[r2SCAN] Ca4Al2Si2O11 in C2 (remark: signs depend on the cell's orientation): piezoelectric matrix element d34 (strain-charge form) = -0.6 pC/N, piezoelectric matrix element d36 (strain-charge form) = -0.9 pC/N
[r2SCAN] InAlP2 (indium aluminum phosphide) in P-4m2 (remark: signs depend on the cell's orientation): piezoelectric matrix element d15 (strain-charge form) = -0.3 pC/N, piezoelectric matrix element d31 (strain-charge form) = -0.3 pC/N
[r2SCAN+rVV10 and r2SCAN] SnAg2BaSe2S2 in C2 (remark: signs depend on the cell's orientation): piezoelectric matrix element d14 (strain-charge form) = 0.3 pC/N, piezoelectric matrix element d16 (strain-charge form) = -8.5 pC/N, piezoelectric matrix element d21 (strain-charge form) = -7.2 pC/N, piezoelectric matrix element d22 (strain-charge form) = 3.6 pC/N, piezoelectric matrix element d23 (strain-charge form) = 2.6 pC/N, piezoelectric matrix element d25 (strain-charge form) = -1.5 pC/N
[r2SCAN] Ga2TiO5 in P21 (remark: signs depend on the cell's orientation): piezoelectric matrix element d34 (strain-charge form) = -0.3 pC/N, piezoelectric matrix element d36 (strain-charge form) = -0.1 pC/N
[r2SCAN+rVV10 and r2SCAN] CdMgTeSe in Cc (remark: signs depend on the cell's orientation): piezoelectric matrix element d31 (strain-charge form) = 3.8 pC/N, piezoelectric matrix element d32 (strain-charge form) = -4.0 pC/N, piezoelectric matrix element d33 (strain-charge form) = 0.2 pC/N, piezoelectric matrix element d35 (strain-charge form) = 0.3 pC/N
[r2SCAN+rVV10 and r2SCAN] As2P in Cm (remark: signs depend on the cell's orientation): piezoelectric matrix element d31 (strain-charge form) = 1.5 pC/N, piezoelectric matrix element d32 (strain-charge form) = -2.0 pC/N, piezoelectric matrix element d33 (strain-charge form) = 3.2 pC/N, piezoelectric matrix element d35 (strain-charge form) = -3.0 pC/N
[r2SCAN] KH4C2PO6 in P2_1 (remark: signs depend on the cell's orientation): piezoelectric matrix element d34 (strain-charge form) = 8.2 pC/N, piezoelectric matrix element d36 (strain-charge form) = -1.8 pC/N
[r2SCAN+U and HSE06] MgFeSe2O8 in I-4m2 (remark: signs depend on the cell's orientation): piezoelectric matrix element d15 (strain-charge form) = -8.5 pC/N, piezoelectric matrix element d31 (strain-charge form) = -0.7 pC/N